Simulation summary

Co$_5$Si (space group P2/m, #10) was studied in MACE-MPA-0 (machine-learned potential), where its volume equals 11 Å³/atom. Within RPA@r2SCAN, Li$_2$TaNbO$_4$ (space group P$\bar{6}$m2, #187) (superlattice with a 1 + 1 repeat) (remark: doubtful: it includes the strain energy of another functional's geometry) is found to have an energy of formation of -2.6 eV/atom. CaAu$_2$Ge$_2$ (space group I4/mmm, #139) was studied in DFT (PBEsol), where its resistivity times mean free path, ρλ (along c) equals 10.22 10⁻¹⁶ Ω m². Within r2SCAN meta-GGA, Ba$_2$N$_2$Br (space group C2/c, #15) (-0.8% [100] uniaxial strain) is found to have a lattice constant a of 15.96 Å, a lattice constant b of 4.396 Å, a lattice constant c of 7.243 Å, a density of 5.090 g/cm³, a mean distance to the nearest neighbour of 2.212 Å and a shortest distance from Br to its first shell of neighbours of 3.400 Å. Within DFT (PBEsol), HfSi$_5$C$_6$ (space group R3, #146) ((0001) plane strained biaxially by -3%) is found to have a static permittivity of 13. Within r2SCAN meta-GGA, La$_2$Zn$_2$AsSbO$_2$ (space group P4mm, #99) (+2.4% biaxial strain parallel to (001), zero out-of-plane strain) is found to have a lowest optical phonon at the zone centre (negative if imaginary) of 44.35 cm⁻¹. SnFBr (space group C2/m, #12) (at a pressure of 4 GPa) was studied in HSE06 hybrid DFT, where its computed band gap equals 2.8 eV. Within r2SCAN meta-GGA, TiAgAl$_2$ (space group P4/mmm, #123) is found to have an energy of formation of -0.3 eV/atom.